Computed values

Q: What does r2SCAN meta-GGA give for NaPd₃ [P6₃/mmc, #194]?
A: The calculated bandgap is 0.00 eV.

Task: estimate the r2SCAN+rVV10 result for K₂Sr₁₄Ge₃Te₉ [P2, #3].
Answer: calculated bandgap 1.11 eV